Simulation summary

| Compound | Case | Theory | Remark | O 1s BE (vs. EF, one-point calibration to experiment) [eV] |
|---|---|---|---|---|
| clean Al(111) | O atom (bonded to C, and to Al of the surface; one of 2 alike) of intact adsorbed CO2, areal coverage of 0.91 per square nanometer | r2SCAN ΔSCF on r2SCAN+rVV10 geometries | its lab check passed, but had no case like this; at best metastable, as a reacted form is lower | 531.11 |